Relaxed structures from a DFT study of the gas-phase oxidative addition Ru(dmbd)(CO)2 + GeH4 → RuH(GeH3)(dmbd)(CO)2; dmbd: 2,3-dimethylbutadiene

They can include metastable forms and fragments. Learned potentials proposed many of the starting structures.

A free molecule (8 C, 1 Ge, 14 H, 2 O and 1 Ru atoms, singlet), relaxed in ωB97X-D3(BJ):
26
pbc="F F F"
Ru 0.231 0.215 -1.158
C -1.349 1.424 -0.233
H -2.403 1.234 -0.457
H -1.055 2.472 -0.327
C -0.763 0.599 0.781
C -1.603 -0.291 1.659
H -1.818 0.253 2.594
H -2.564 -0.521 1.18
H -1.109 -1.233 1.927
C 0.669 0.679 0.926
C 1.334 1.63 0.089
H 2.428 1.612 0.091
H 0.904 2.624 -0.058
C 1.427 -0.222 1.869
H 2.495 -0.234 1.608
H 1.056 -1.256 1.847
H 1.338 0.152 2.903
C 0.348 1.39 -2.686
O 0.388 2.09 -3.584
C 1.757 -0.837 -1.565
O 2.701 -1.447 -1.784
Ge -0.744 -2.057 -0.934
H -2.272 -2.075 -0.731
H -0.427 -3.014 -2.099
H -0.129 -2.72 0.325
H -0.842 -0.465 -2.183
